Relaxed structures from a DFT study of interstitial H near the interface of HfO2 on GaAs(110)

They can include metastable forms and reference structures, such as a clean host or a free molecule. Learned potentials proposed many of the starting structures, and made any amorphous part.

A periodic cell (As96Ga96H9Hf78O156, net moment 1 μB), relaxed in HSE06:
435
Lattice="11.3358 12.0234 0 -11.3358 12.0234 0 -0.0142 0.5917 27.5038" pbc="T T T"
Ga -3.127 14.294 0.107
Ga 8.178 14.275 0.087
As -10.09 12.125 0.302
As 1.244 12.127 0.302
As -4.435 16.394 0.288
As 6.881 16.387 0.277
As 1.312 4.031 0.415
Ga -8.512 14.066 0.425
Ga 2.83 14.066 0.436
As 1.326 16.06 0.438
Ga -2.671 10.384 0.451
Ga 8.688 10.368 0.475
Ga -2.855 6.16 0.616
As -4.018 8.318 0.638
Ga 2.65 10.147 0.564
Ga -8.677 10.151 0.573
Ga -2.829 18.181 0.637
As 1.278 8.076 0.706
As 7.335 8.309 0.66
As 1.289 20.1 0.721
Ga 2.613 6.021 0.757
Ga 2.628 18.048 0.798
As -1.573 2.137 2.16
Ga -5.489 12.211 2.197
Ga 5.845 12.207 2.196
As -1.522 14.199 2.196
Ga 0.012 0.224 2.399
Ga -0.099 4.045 2.4
As 4.321 6.208 2.421
As -7.027 10.245 2.373
As 4.304 10.243 2.364
Ga 0.016 12.251 2.402
As -7.041 14.141 2.407
As 4.296 14.138 2.418
Ga -5.683 16.191 2.411
Ga 5.654 16.194 2.41
As -1.403 6.135 2.542
Ga -5.637 8.242 2.504
Ga 5.692 8.244 2.508
As -1.416 10.275 2.527
Ga -0.026 16.106 2.464
As 4.319 18.233 2.504
As -1.381 18.159 2.57
As -1.379 22.268 2.554
Ga -0.14 8.226 2.659
Ga -0.082 20.221 2.706
Ga 2.655 6.168 4.213
As 1.379 4.104 4.332
Ga -2.815 14.184 4.309
Ga 8.511 14.178 4.301
Ga -8.465 10.244 4.404
Ga 2.869 10.231 4.391
As -9.902 12.241 4.424
As -4.257 12.201 4.351
As 1.436 12.231 4.428
As 7.077 12.19 4.351
Ga -8.421 14.194 4.429
Ga 2.921 14.181 4.448
As -4.258 16.178 4.425
As 1.469 16.176 4.412
As 7.076 16.171 4.417
Ga -2.867 6.154 4.496
As -4.23 8.2 4.496
As 1.411 8.237 4.498
As 7.106 8.194 4.503
Ga -2.84 10.226 4.508
Ga 8.502 10.221 4.511
Ga -2.855 18.178 4.518
Ga 2.86 18.21 4.49
As 1.474 20.236 4.557
H 3.563 6.123 5.611
As -1.404 2.187 6.336
As -1.397 14.202 6.345
Ga 0.029 4.185 6.382
As -7.076 10.215 6.431
As 4.254 10.205 6.431
Ga -5.646 12.207 6.374
Ga 5.693 12.195 6.376
Ga 0.037 16.197 6.404
Ga 5.688 16.194 6.448
Ga 0.029 0.196 6.454
As -1.402 6.181 6.46
Ga -5.658 8.208 6.479
Ga 0.023 8.182 6.519
Ga 5.771 8.283 6.543
As -1.38 10.197 6.488
Ga 0.031 12.209 6.456
As -7.065 14.206 6.471
As 4.279 14.192 6.478
Ga -5.554 16.127 6.511
As -1.388 18.206 6.475
As 4.285 18.21 6.488
Ga 0.025 20.222 6.536
As -1.38 22.232 6.495
As 4.628 6.192 6.969
As 1.476 4.201 8.372
As -4.209 12.188 8.367
As 7.128 12.189 8.369
Ga -2.765 14.178 8.393
Ga 8.523 14.211 8.356
As 1.471 16.213 8.389
Ga -2.82 6.19 8.464
As -4.232 8.207 8.474
As 1.459 8.185 8.511
As 7.171 8.247 8.533
Ga -8.49 10.22 8.451
Ga -2.782 10.189 8.502
Ga 2.85 10.212 8.457
Ga 8.601 10.223 8.543
As -9.916 12.215 8.493
As 1.42 12.202 8.496
Ga -8.478 14.198 8.479
Ga 2.855 14.187 8.479
As -4.171 16.169 8.512
As 7.097 16.207 8.454
Ga -2.802 18.214 8.48
Ga 2.878 18.218 8.504
As 1.459 20.214 8.517
Ga 2.875 6.196 8.646
As -1.344 2.215 10.335
Ga -5.647 12.196 10.345
Ga 5.691 12.194 10.347
Ga 0.08 4.21 10.365
As -1.315 14.216 10.366
Ga 0.086 16.227 10.381
Ga 5.637 16.204 10.446
As -1.393 6.179 10.454
Ga 0.066 8.146 10.535
Ga -5.678 8.241 10.459
Ga 5.672 8.243 10.484
As -7.125 10.227 10.474
As -1.327 10.164 10.514
As 4.215 10.221 10.481
As -7.082 14.186 10.491
As 4.251 14.18 10.49
Ga -5.686 16.203 10.466
As -1.379 18.203 10.47
As 4.272 18.238 10.53
Ga 0.077 20.174 10.544
As -1.294 22.208 10.542
As 4.287 6.216 10.636
Ga -11.282 12.231 10.561
Ga 0.053 12.197 10.565
As -4.04 12.192 12.207
As 7.3 12.192 12.208
As 1.541 4.184 12.338
Ga -2.818 14.304 12.265
Ga 8.51 14.312 12.252
As 1.547 16.198 12.341
Ga -2.941 6.218 12.36
As 7.038 16.222 12.441
Ga -2.93 18.243 12.372
As -4.299 8.236 12.458
As 7.051 8.24 12.483
Ga -2.754 10.126 12.501
Ga 8.594 10.132 12.513
Ga -8.584 10.217 12.502
Ga 2.756 10.203 12.509
As -4.283 16.22 12.457
As 1.464 8.115 12.585
Ga -8.411 14.167 12.593
Ga 2.923 14.153 12.591
As 1.474 20.144 12.582
Ga 2.988 6.15 12.74
As -9.949 12.246 12.657
As 1.388 12.225 12.66
Ga 2.99 18.173 12.664
Ga -5.644 12.107 13.934
Ga 5.696 12.106 13.935
As -1.306 2.351 14.205
Ga 0.004 4.51 14.155
As -1.297 14.37 14.212
Ga 0.012 16.529 14.158
As -1.658 6.249 14.41
Ga -0.155 8.208 14.424
As -7.161 10.239 14.413
As 4.181 10.234 14.418
As -1.646 18.27 14.418
Ga -0.141 20.228 14.428
Ga -5.673 8.254 14.515
Ga 5.678 8.26 14.541
Ga -5.619 16.183 14.543
Ga 5.704 16.188 14.532
Ga -0.199 12.234 14.635
Ga 11.138 12.243 14.634
As -6.972 14.092 14.567
As 4.362 14.086 14.565
As -1.539 10.205 14.684
As -1.522 22.228 14.689
As 4.342 6.188 14.818
As 4.315 18.213 14.762
H -2.338 14.428 15.311
H 8.982 14.43 15.298
O 1.174 5.083 15.426
O 1.172 17.088 15.441
O -4.852 11.697 15.605
O 6.488 11.697 15.605
H -4.714 8.478 15.731
H 6.628 8.498 15.762
O -4.302 16.15 15.972
O 7.021 16.157 15.966
O 0.401 8.034 16.319
O 0.409 20.057 16.323
O 0.083 0.746 16.517
O 0.084 12.762 16.518
Hf -6.967 11.953 16.618
Hf 4.37 11.954 16.619
Hf -3.009 5.624 16.738
Hf -2.999 17.645 16.744
Hf 1.56 6.273 16.838
Hf 1.568 18.295 16.835
O -2.677 7.901 17.215
O -2.669 19.92 17.218
O -2.282 3.826 17.316
Hf -1.102 9.077 17.333
O -2.271 15.849 17.323
Hf -1.098 21.099 17.336
O -4.804 6.31 17.436
Hf -4.109 11.62 17.39
Hf 7.228 11.619 17.392
O -4.795 18.327 17.442
O -8.602 10.779 17.482
O 2.736 10.779 17.481
O -8.258 13.239 17.466
O -5.479 13.228 17.476
O 3.079 13.239 17.468
O 5.858 13.229 17.475
Hf -0.949 2.344 17.65
O 3.227 7.509 17.637
Hf -0.946 14.365 17.648
Hf -4.413 14.899 17.633
Hf 6.923 14.9 17.629
O 3.237 19.529 17.634
O 2.884 4.937 17.721
O -2.804 13.342 17.703
O 8.532 13.343 17.702
O 2.892 16.959 17.716
O -5.969 10.529 17.773
O 5.368 10.531 17.775
O -2.364 10.665 17.819
O 8.973 10.663 17.818
O -6.247 15.818 17.855
O 5.092 15.819 17.862
O 0.222 5.552 18.046
Hf 4.634 5.959 17.993
Hf 4.637 17.979 18.01
Hf -10.038 12.219 18.062
Hf 1.3 12.215 18.063
O 0.237 17.584 18.057
O 1.079 2.48 18.21
O 1.08 14.504 18.21
Hf -8.129 15.065 18.388
Hf 3.205 15.064 18.39
Hf -7.637 9.317 18.475
Hf 3.7 9.317 18.475
O -2.621 5.965 18.741
O 0.058 10.44 18.674
O -2.614 17.987 18.747
O 0.056 22.465 18.68
Hf -3.916 7.579 18.926
Hf -3.914 19.599 18.927
O -0.519 0.956 19.133
O -0.703 7.956 19.056
O -0.519 12.979 19.135
O -0.702 19.98 19.063
O -6.062 7.765 19.23
O 5.275 7.763 19.224
O -4.082 11.8 19.494
O 7.257 11.799 19.495
Hf -0.794 5.946 19.644
Hf -2.01 11.72 19.596
Hf 9.329 11.716 19.597
Hf -0.787 17.97 19.65
O -0.92 3.477 19.678
O -4.183 15.255 19.666
O 7.153 15.253 19.665
O -0.916 15.503 19.684
O 2.149 9.096 19.863
O -3.665 9.282 19.881
O 7.672 9.281 19.879
O 2.149 21.117 19.866
O -9.402 12.718 19.987
O 1.934 12.718 19.988
O -6.999 14.182 20.046
O 4.336 14.181 20.047
O -6.426 17.263 19.982
O 4.908 17.265 19.987
O 2.247 3.763 20.053
O 2.247 15.789 20.055
O -7.13 10.371 20.216
O 4.206 10.371 20.216
Hf 0.718 2.424 20.437
Hf 0.158 9.176 20.371
Hf 0.718 14.449 20.439
Hf 0.158 21.201 20.377
Hf -5.061 10.491 20.65
Hf 6.277 10.488 20.651
O -4.093 6.826 20.823
O -4.093 18.851 20.826
Hf -2.562 3.403 20.931
Hf -2.561 15.431 20.932
O 0.663 6.383 21.043
O -2.4 13.29 20.975
O 8.937 13.287 20.976
Hf -5.814 15.493 20.971
Hf 5.523 15.49 20.971
O -1.218 10.615 21.08
O 0.665 18.407 21.055
O -1.219 22.638 21.087
O -1.94 5.296 21.227
Hf 5.254 6.812 21.247
Hf -7.846 12.626 21.245
Hf 3.491 12.625 21.245
O -1.938 17.322 21.232
Hf 5.254 18.84 21.251
O 3.284 7.076 21.446
O 3.285 19.099 21.453
Hf 2.265 5.171 21.562
O -5.916 12.115 21.615
O 5.42 12.113 21.615
Hf 2.265 17.193 21.57
O -1.287 8.058 21.676
Hf -8.219 9.173 21.742
Hf 3.117 9.171 21.74
O -1.283 20.082 21.684
O -6.057 8.837 21.881
O 5.281 8.834 21.878
O 0.158 1.294 22.085
O 0.898 3.699 22.116
O 0.158 13.319 22.087
O 0.9 15.721 22.122
O -4.124 16.361 22.119
O 7.212 16.359 22.116
O 1.135 8.923 22.227
O -7.235 16.302 22.248
O 1.136 20.948 22.232
O -3.815 10.856 22.343
O 7.522 10.853 22.346
O 4.102 16.301 22.25
Hf -3.173 6.264 22.58
O -8.283 11.069 22.561
O 3.05 11.069 22.561
O -8.448 13.895 22.593
O 2.889 13.893 22.596
Hf -3.172 18.289 22.582
Hf -2.148 9.585 22.734
O -5.413 14.346 22.717
O 5.923 14.344 22.715
Hf -2.145 21.606 22.743
O -2.026 2.995 22.855
Hf -1.673 12.932 22.868
Hf 9.664 12.928 22.869
O -2.027 15.021 22.856
Hf 0.186 7.253 23.054
Hf 0.192 19.276 23.063
O -5.468 6.514 23.174
O -5.47 18.538 23.175
O -3.6 8.272 23.329
O -3.599 20.295 23.334
O 1.771 5.907 23.376
Hf -5.084 12.278 23.407
Hf 6.253 12.274 23.407
O 1.773 17.926 23.386
O -1.362 6.064 23.617
O -1.359 18.089 23.623
Hf 0.947 2.413 23.742
Hf 0.949 14.435 23.747
O -1.316 11.152 23.793
O -1.313 23.173 23.799
Hf -5.536 8.654 23.91
Hf 5.798 8.651 23.91
O -7.812 8.85 23.949
O 3.523 8.845 23.94
O -3.431 13.166 24.044
O 7.905 13.165 24.043
Hf -7.117 15.064 23.965
Hf 4.217 15.063 23.967
Hf -3.747 15.21 24.011
Hf 7.586 15.208 24.005
O -1.096 8.607 24.173
O -1.088 20.629 24.184
O -5.8 10.607 24.305
O 5.53 10.606 24.302
O -3.535 5.322 24.477
O -6.752 12.975 24.486
O 4.586 12.977 24.488
O -3.534 17.348 24.48
O -0.621 1.447 24.611
Hf -7.923 11.375 24.555
Hf 3.411 11.381 24.552
O -0.624 13.474 24.612
O -9.622 12.431 24.669
O 1.711 12.434 24.669
O 2.417 3.22 24.835
O 4 5.038 24.784
O 2.418 15.244 24.841
O 3.998 17.066 24.788
O 0.172 4.231 24.884
O 0.176 16.259 24.902
O -5.422 15.563 25.018
O 5.912 15.563 25.014
O 0.858 7.284 25.158
Hf -5.529 17.708 25.192
Hf 5.807 17.707 25.191
O 0.875 19.307 25.17
Hf 2.02 5.251 25.273
O 0.936 9.874 25.327
Hf 2.023 17.277 25.29
O 0.949 21.896 25.341
Hf -1.53 5.09 25.37
Hf -0.043 11.672 25.395
Hf -1.529 17.118 25.377
Hf -0.036 23.694 25.398
O -5.652 7.623 25.555
O 5.691 7.623 25.557
Hf 2.524 8.544 25.654
Hf 2.54 20.564 25.673
O -2.533 3.376 25.783
O -2.527 15.404 25.787
Hf -0.623 8.575 26.076
Hf -0.61 20.599 26.086
O -7.927 10.315 26.313
O 3.398 10.314 26.304
O 3.089 6.772 26.386
O 3.102 18.795 26.421
O -1.616 6.784 26.56
O -1.345 10.434 26.59
O -1.603 18.808 26.573
O -1.333 22.454 26.6
H -7.456 14.635 26.783
H 3.883 14.634 26.791
H 6.417 8.838 26.973
H -4.946 8.858 26.958
As -4.325 12.743 27.488
As 7.009 12.705 27.488

A periodic cell (As96Ga96H9Hf78O156, charge -1), relaxed in HSE06:
435
Lattice="11.3358 12.0234 0 -11.3358 12.0234 0 -0.0142 0.5917 27.5038" pbc="T T T"
Ga -3.135 14.304 0.114
Ga 8.208 14.286 0.111
As -10.089 12.132 0.301
As 1.247 12.128 0.301
As -4.443 16.404 0.288
As 6.901 16.395 0.283
As 1.335 4.061 0.423
Ga -8.509 14.08 0.436
Ga 2.83 14.067 0.435
As 1.325 16.063 0.435
Ga -2.653 10.385 0.468
Ga 8.689 10.367 0.479
Ga -2.832 6.166 0.634
As -4.003 8.321 0.647
Ga 2.656 10.149 0.58
Ga -8.677 10.158 0.575
Ga -2.837 18.193 0.627
As 1.301 8.064 0.707
As 7.329 8.316 0.655
As 1.291 20.103 0.719
Ga 2.694 6.022 0.841
Ga 2.628 18.05 0.799
As -1.539 2.166 2.184
Ga -5.493 12.227 2.191
Ga 5.845 12.2 2.19
As -1.525 14.201 2.19
Ga 0.017 0.228 2.401
Ga -0.045 4.072 2.424
As 4.33 10.23 2.354
As -7.027 10.251 2.372
Ga 0.015 12.255 2.399
As 4.297 14.139 2.414
As -7.025 14.162 2.401
Ga 5.656 16.194 2.41
Ga -5.734 16.285 2.405
Ga -5.638 8.249 2.503
Ga 5.642 8.152 2.481
As -1.396 10.264 2.542
Ga -0.035 16.113 2.459
As 4.322 18.235 2.502
As -1.385 6.139 2.565
As -1.391 18.162 2.564
As -1.377 22.275 2.552
As 4.199 6.21 2.694
Ga -0.101 8.218 2.666
Ga -0.09 20.222 2.702
As -4.261 12.202 4.345
As 7.075 12.193 4.344
Ga -2.827 14.192 4.299
Ga 8.515 14.176 4.313
As 1.426 4.061 4.359
Ga -8.471 10.235 4.402
Ga 2.889 10.285 4.372
As -9.907 12.223 4.428
As 1.428 12.26 4.425
Ga -8.407 14.158 4.422
Ga 2.915 14.199 4.443
As -4.264 16.175 4.397
As 1.461 16.188 4.407
As 7.075 16.17 4.415
Ga -2.871 6.156 4.51
As -4.232 8.205 4.494
As 7.097 8.202 4.466
As 1.436 8.325 4.504
Ga -2.839 10.233 4.514
Ga 8.49 10.216 4.5
Ga -2.877 18.183 4.509
Ga 2.857 18.213 4.486
As 1.467 20.231 4.554
Ga 2.434 6.18 5.059
As -1.417 2.187 6.349
As -1.411 14.21 6.336
Ga 0.052 4.187 6.382
H 1.441 6.149 6.383
As -7.081 10.213 6.429
As 4.251 10.208 6.422
Ga -5.652 12.209 6.369
Ga 5.686 12.191 6.369
Ga -5.626 16.182 6.439
Ga 0.024 16.202 6.397
Ga 5.686 16.192 6.446
Ga 0.007 0.195 6.451
As -1.405 6.183 6.457
As 4.365 6.188 6.543
Ga -5.661 8.21 6.477
Ga 0.036 8.19 6.503
Ga 5.702 8.221 6.467
As -1.399 10.204 6.498
Ga 0.01 12.211 6.45
As -7.068 14.199 6.471
As 4.274 14.193 6.473
As -1.402 18.206 6.465
As 4.282 18.209 6.485
Ga 0.012 20.217 6.53
As -1.394 22.224 6.486
As 1.467 4.178 8.392
Ga -2.825 6.189 8.449
Ga -8.5 10.214 8.445
Ga 2.833 10.208 8.445
As -4.228 12.195 8.368
As 7.108 12.182 8.369
Ga -2.815 14.207 8.36
Ga 8.509 14.197 8.352
As 1.46 16.213 8.382
Ga 2.888 6.183 8.498
As -4.239 8.209 8.475
As 1.456 8.181 8.507
As 7.104 8.214 8.48
Ga -2.798 10.202 8.5
Ga 8.55 10.192 8.507
As -9.929 12.202 8.487
As 1.409 12.205 8.486
Ga -8.492 14.185 8.478
Ga 2.845 14.187 8.47
As -4.238 16.199 8.461
As 7.091 16.203 8.454
Ga -2.828 18.213 8.462
Ga 2.87 18.215 8.497
As 1.448 20.208 8.512
As -1.361 2.208 10.335
Ga -5.661 12.198 10.346
Ga 5.673 12.186 10.345
As -1.351 14.228 10.338
Ga 0.073 4.197 10.368
As -1.398 6.176 10.446
Ga -5.706 16.209 10.449
Ga 0.066 16.227 10.369
Ga 5.63 16.201 10.441
Ga 0.065 8.146 10.52
Ga -5.685 8.24 10.455
Ga 5.65 8.232 10.461
As -7.135 10.224 10.472
As -1.338 10.162 10.509
As 4.2 10.218 10.472
Ga -11.309 12.215 10.544
Ga 0.028 12.206 10.543
As -7.093 14.183 10.491
As 4.24 14.179 10.486
As -1.402 18.201 10.456
As 4.264 18.236 10.526
Ga 0.057 20.169 10.532
As -1.332 22.191 10.516
As 4.261 6.213 10.554
As -4.048 12.187 12.206
As 7.285 12.187 12.206
As 1.528 4.177 12.341
Ga -2.834 14.304 12.253
Ga 8.497 14.305 12.251
As 1.529 16.197 12.334
Ga -2.942 6.217 12.351
As -4.302 16.218 12.446
As 7.03 16.222 12.441
Ga -2.948 18.24 12.362
As -4.307 8.233 12.459
As 7.03 8.236 12.464
Ga -2.759 10.122 12.498
Ga 8.576 10.124 12.502
Ga -8.595 10.214 12.496
Ga 2.741 10.206 12.496
As 1.455 8.113 12.574
As -9.968 12.237 12.646
As 1.368 12.23 12.645
Ga -8.425 14.16 12.587
Ga 2.911 14.153 12.584
As 1.458 20.141 12.573
Ga 2.982 6.147 12.673
Ga 2.976 18.171 12.653
Ga -5.65 12.104 13.933
Ga 5.683 12.102 13.933
As -1.318 2.345 14.205
Ga -0.005 4.504 14.158
As -1.312 14.367 14.205
Ga -0.002 16.526 14.155
As -1.664 6.247 14.408
Ga -0.154 8.201 14.422
As -7.172 10.238 14.411
As 4.162 10.236 14.413
As -1.66 18.269 14.411
Ga -0.151 20.225 14.424
Ga -5.685 8.251 14.512
Ga 5.654 8.252 14.519
Ga -5.636 16.184 14.534
Ga 5.697 16.187 14.53
Ga -0.206 12.234 14.63
Ga 11.13 12.238 14.63
As -6.983 14.085 14.566
As 4.351 14.086 14.563
As -1.539 10.199 14.684
As -1.534 22.224 14.684
As 4.307 6.185 14.778
As 4.299 18.21 14.757
H -2.358 14.426 15.299
H 8.972 14.422 15.299
O 1.151 5.057 15.449
O 1.155 17.08 15.444
O -4.857 11.693 15.606
O 6.478 11.694 15.606
H -4.732 8.472 15.735
H 6.608 8.479 15.739
O -4.314 16.154 15.969
O 7.017 16.158 15.967
O 0.401 8.027 16.32
O 0.404 20.052 16.32
O 0.083 0.743 16.517
O 0.083 12.763 16.517
Hf 4.369 11.95 16.616
Hf -6.968 11.951 16.617
Hf -3.01 5.623 16.736
Hf -3.007 17.644 16.738
Hf 1.566 6.267 16.833
Hf 1.569 18.291 16.829
O -2.678 7.901 17.216
O -2.675 19.925 17.216
O -2.278 3.826 17.312
Hf -1.102 9.075 17.332
O -2.275 15.848 17.314
Hf -1.1 21.1 17.333
O -4.804 6.308 17.439
Hf -4.11 11.618 17.391
Hf 7.227 11.621 17.391
O -4.8 18.33 17.439
O -8.602 10.777 17.484
O 2.736 10.777 17.484
O -8.257 13.237 17.47
O -5.478 13.227 17.475
O 3.079 13.236 17.468
O 5.858 13.23 17.473
Hf -0.948 2.343 17.647
O 3.234 7.505 17.638
Hf -0.947 14.364 17.647
Hf -4.414 14.899 17.631
Hf 6.923 14.9 17.63
O 3.238 19.527 17.636
O 2.891 4.934 17.717
O -2.805 13.342 17.702
O 8.531 13.345 17.701
O 2.894 16.956 17.713
O -5.969 10.528 17.773
O 5.368 10.53 17.775
O -2.363 10.665 17.819
O 8.973 10.667 17.817
O -6.244 15.817 17.862
O 5.093 15.819 17.865
Hf 4.637 5.956 18.006
Hf 4.637 17.978 18.014
O 0.241 5.561 18.065
Hf -10.038 12.217 18.063
Hf 1.299 12.215 18.063
O 0.245 17.586 18.063
O 1.08 2.48 18.21
O 1.08 14.503 18.21
Hf -8.129 15.063 18.391
Hf 3.207 15.062 18.39
Hf -7.634 9.315 18.477
Hf 3.701 9.315 18.478
O -2.617 5.962 18.74
O 0.059 10.438 18.675
O -2.614 17.987 18.74
O 0.056 22.464 18.678
Hf -3.915 7.575 18.928
Hf -3.914 19.6 18.927
O -0.519 0.954 19.132
O -0.71 7.958 19.061
O -0.519 12.976 19.133
O -0.706 19.982 19.061
O -6.06 7.762 19.232
O 5.277 7.764 19.227
O -4.081 11.798 19.495
O 7.256 11.799 19.494
Hf -2.009 11.717 19.599
Hf 9.328 11.716 19.598
Hf -0.788 17.974 19.649
O -0.92 3.476 19.679
Hf -0.791 5.951 19.65
O -4.181 15.254 19.666
O 7.154 15.254 19.667
O -0.918 15.499 19.68
O 2.151 9.095 19.866
O -3.664 9.282 19.877
O 7.673 9.283 19.877
O 2.151 21.118 19.866
O -9.401 12.718 19.989
O 1.936 12.719 19.988
O -6.996 14.181 20.048
O 4.339 14.181 20.048
O -6.422 17.265 19.985
O 4.911 17.265 19.989
O 2.25 3.763 20.056
O 2.249 15.788 20.054
O -7.125 10.365 20.218
O 4.209 10.37 20.218
Hf 0.718 2.426 20.439
Hf 0.16 9.175 20.376
Hf 0.719 14.449 20.438
Hf 0.16 21.199 20.377
Hf -5.058 10.488 20.655
Hf 6.278 10.489 20.654
O -4.089 6.827 20.828
O -4.089 18.851 20.825
Hf -2.56 3.405 20.934
Hf -2.56 15.429 20.933
O 0.667 6.388 21.05
O -2.398 13.287 20.976
O 8.939 13.287 20.976
Hf -5.81 15.491 20.975
Hf 5.525 15.489 20.976
O -1.216 10.613 21.084
O 0.667 18.409 21.052
O -1.216 22.638 21.085
O -1.936 5.297 21.231
Hf -7.845 12.629 21.249
Hf 3.491 12.626 21.248
O -1.937 17.321 21.229
Hf 5.258 6.813 21.255
Hf 5.259 18.836 21.258
O 3.288 7.076 21.45
O 3.288 19.099 21.452
Hf 2.264 5.172 21.57
O -5.916 12.113 21.616
O 5.422 12.114 21.616
Hf 2.265 17.193 21.57
O -1.283 8.058 21.685
Hf -8.216 9.172 21.744
Hf 3.12 9.172 21.746
O -1.28 20.084 21.684
O -6.051 8.834 21.884
O 5.284 8.835 21.88
O 0.16 1.297 22.087
O 0.894 3.701 22.116
O 0.162 13.319 22.085
O 0.899 15.722 22.118
O -4.12 16.361 22.118
O 7.216 16.361 22.121
O 1.138 8.925 22.229
O -7.231 16.306 22.249
O 1.139 20.948 22.23
O -3.811 10.853 22.345
O 7.526 10.855 22.344
O 4.105 16.304 22.252
Hf -3.167 6.266 22.586
O -8.283 11.07 22.562
O 3.051 11.07 22.561
O -8.447 13.899 22.593
O 2.891 13.898 22.592
Hf -3.17 18.29 22.584
Hf -2.14 9.583 22.746
O -5.412 14.345 22.715
O 5.925 14.346 22.716
Hf -2.141 21.607 22.745
O -2.023 2.995 22.856
Hf -1.668 12.93 22.871
Hf 9.668 12.928 22.871
O -2.023 15.02 22.855
Hf 0.196 7.255 23.067
Hf 0.195 19.277 23.065
O -5.463 6.515 23.179
O -5.462 18.539 23.175
O -3.594 8.273 23.338
O -3.595 20.297 23.334
O 1.775 5.901 23.383
Hf -5.081 12.278 23.408
Hf 6.254 12.278 23.41
O 1.776 17.925 23.385
O -1.355 6.067 23.623
O -1.355 18.089 23.62
Hf 0.947 2.422 23.748
Hf 0.953 14.437 23.747
O -1.311 11.152 23.798
O -1.311 23.174 23.8
Hf -5.534 8.654 23.915
Hf 5.799 8.653 23.913
O -7.808 8.848 23.949
O 3.528 8.851 23.949
O -3.428 13.166 24.042
O 7.908 13.166 24.043
Hf -7.115 15.068 23.97
Hf 4.222 15.064 23.971
Hf -3.74 15.21 24.016
Hf 7.597 15.21 24.017
O -1.08 8.608 24.183
O -1.083 20.63 24.183
O -5.799 10.608 24.304
O 5.537 10.608 24.302
O -3.529 5.326 24.482
O -6.749 12.977 24.485
O 4.586 12.976 24.486
O -3.53 17.349 24.479
O -0.62 1.449 24.612
Hf -7.923 11.379 24.557
Hf 3.412 11.373 24.558
O -0.618 13.474 24.61
O -9.619 12.437 24.668
O 1.719 12.439 24.665
O 2.42 3.227 24.834
O 4.007 5.041 24.792
O 2.421 15.248 24.837
O 4.004 17.066 24.794
O 0.178 4.236 24.893
O 0.179 16.261 24.899
O -5.417 15.562 25.016
O 5.918 15.563 25.016
O 0.882 7.286 25.163
Hf -5.521 17.708 25.207
Hf 5.814 17.707 25.201
O 0.88 19.31 25.166
Hf 2.032 5.261 25.297
O 0.955 9.88 25.332
Hf 2.027 17.279 25.292
O 0.954 21.9 25.337
Hf -1.521 5.097 25.382
Hf -0.03 11.672 25.401
Hf -1.526 17.119 25.379
Hf -0.032 23.697 25.403
O -5.649 7.623 25.559
O 5.691 7.625 25.556
Hf 2.546 8.538 25.686
Hf 2.542 20.567 25.676
O -2.523 3.382 25.787
O -2.525 15.405 25.784
Hf -0.601 8.581 26.091
Hf -0.607 20.602 26.088
O -7.924 10.319 26.312
O 3.413 10.319 26.311
O 3.114 6.772 26.42
O 3.105 18.797 26.42
O -1.6 6.792 26.568
O -1.331 10.436 26.595
O -1.595 18.811 26.566
O -1.328 22.457 26.598
H -7.465 14.635 26.778
H 3.881 14.639 26.786
H 6.446 8.86 26.942
H -4.919 8.858 26.959
As -4.31 12.739 27.491
As 7.032 12.724 27.493
